Calculated properties

We ran DFT (r2SCAN) on orthorhombic Ni4Ca3Si4 (Immm, no. 71) and found that its C44 is 47.7 GPa, its C55 is 53.1 GPa and its C66 is 41.0 GPa.